Calculations on a C atom (in C3H9AlNO; bonded to 3 H and C; one of 2 alike) of the adsorbed product of the step O-AlMe(OiPr)* + NH3 → O-Al(NH2)(OiPr)* + CH4 (earlier: AlMe2(OiPr) monomer binds at O-H and loses Me as CH4) on OH-terminated α-cristobalite SiO2(101) bearing 4.9 single Si–OH groups per square nanometer (0.61 nm⁻² coverage) with r2SCAN ΔSCF on r2SCAN+rVV10 geometries (remark: not checked against measurements; the product may have lower forms) yield a C 1s binding energy shift relative to C bonded to 3 H and C in gas-phase AlMe2(OiPr) of -0.24 eV, an initial-state part of the C 1s shift (relative to C bonded to 3 H and C in gaseous AlMe2(OiPr)) of 0.45 eV and a final-state (screening) part of the C 1s shift (relative to C bonded to 3 H and C in gaseous AlMe2(OiPr)) of -0.69 eV.

Calculations on a C atom (bonded to 3 H and Hf, and to Ru of the surface) of intact adsorbed HfCp2Me2 on O(2×2)/Ru(0001) surface with hcp-site O at 1/4 ML coverage (0.99 nm⁻² coverage) with PBEsol ΔSCF on r2SCAN+rVV10 geometries (remark: not checked against measurements; at best metastable, as a reacted form is lower) yield a core-level C 1s binding-energy shift (relative to C bonded to 3 H and Hf in gaseous HfCp2Me2, after adding the adsorbate-free surface's work function) of 0.78 eV.

Calculations on a C atom (bonded to 3 H and C; one of 3 alike) of intact adsorbed tBuCOOH on amorphous HfO2 with 6.7 OH per nm² (coverage 0.84 per nm²) with r2SCAN ΔSCF on r2SCAN+rVV10 geometries (remark: not checked against measurements; one small patch, and a learned potential made the glass; at best metastable, as a reacted form is lower) yield a core-level C 1s binding-energy shift (relative to C bonded to 3 H and C in gaseous tBuCOOH) of -1.05 eV, an initial-state part of the C 1s shift (relative to C bonded to 3 H and C in gaseous tBuCOOH) of 0.18 eV and a final-state (screening) part of the C 1s shift (relative to C bonded to 3 H and C in gaseous tBuCOOH) of -1.23 eV.

With HSE06 ΔSCF on r2SCAN+rVV10 geometries, we obtain for a C atom (in CH3; bonded to 3 H, and to Al of the surface) of reacted GaMe3 (split into C2H6Ga (on F) and CH3 (on Al)) on amorphous Al2O3 with a surface fluorine density of 7.2 nm⁻² (0.90 nm⁻² coverage) (remark: not checked against measurements; one small patch, and a learned potential made the glass; the surface is metastable, as it has a lower form; other products may be lower) a C 1s core-level shift relative to C bonded to 3 H and Ga in gas-phase GaMe3 of 0.29 eV.

Calculations on a C atom (in C5H3F6O2; bonded to H and 2 C) of reacted hexafluoroacetylacetone (enol) (turned into C5H3F6O2 (with H from the slab, on Si)) on H-capped Si(111) with H bonded 1:1 to the top-layer Si atoms (0.87 nm⁻² coverage) with PBEsol ΔSCF on r2SCAN+rVV10 geometries (remark: not checked against measurements; other products may be lower) yield a ΔBE(C 1s) vs. C bonded to H and 2 C in Hhfac(g) of -2.36 eV.

With RPBE ΔSCF on r2SCAN+rVV10 geometries, we obtain for a C atom (in CH3; bonded to 3 H, and to 3 Mo of the surface) of reacted GaMe3 (split into C2H6Ga (on O) and CH3 (on Mo)) on O-covered Mo(110) (0.50 ML, threefold sites, 2×1) (0.89 nm⁻² coverage) (remark: not checked against measurements; other products may be lower) a chemical shift ΔE_b of the C 1s core level, vacuum-referenced by adding the adsorbate-free surface's work function, relative to C bound to 3 H and Ga in an isolated Ga(CH3)3 molecule of -0.81 eV.